FeCo$_{5}$Al$_{6}$ [Cmmm] by r2SCAN+rVV10 -> E$_{form}$ -0.49 eV/atom
InAlS$_{2}$Se [Cmc2$_{1}$], 2D form, 1 monolayer by SCAN+rVV10 -> VBM depth below vacuum 7.02 eV
Al$_{11}$InP$_{2}$Sb$_{10}$ [Amm2] by r²SCAN -> avg. distance from Al to its 4 NNs 2.634 Å
LaSb$_{5}$O$_{12}$ [R$\bar{3}$m], Sm substituting for La, substitution level 1/4 by DD-RSH-CAM -> computed energy gap between occupied and unoccupied states 5.920 eV, total spin moment m$_{s}$ of the cell 5 μ_B, maximum spin magnetic moment on a single atom 4.924 μ_B
K$_{2}$Cu$_{3}$Ge$_{5}$O$_{14}$ [P$\bar{1}$], Ga substituting for Ge (site 3 of 3), substitution level 1/5 by r2SCAN+rVV10 -> total spin moment m$_{s}$ of the cell 2 μ_B, maximum spin magnetic moment on a single atom 0.627 μ_B
ScPt$_{4}$Al$_{3}$ [R$\bar{3}$m], neutral Pt antisite on the Sc site, 32-atom supercell, referenced to the pure elements by HSE06 (remark: doubtful: it includes the strain energy of another functional's geometry) -> formation energy E$_{f}$ 2.09 eV
In$_{3}$AsS$_{3}$ [Cm] by r2SCAN+rVV10 (remark: doubtful) -> hole effective mass (harmonic mean over directions) 0.690 m_0
ZrTaIr2 [P4/mmm], (110) surface, 4.2 Å film by optB88-vdW -> WF 3.74 eV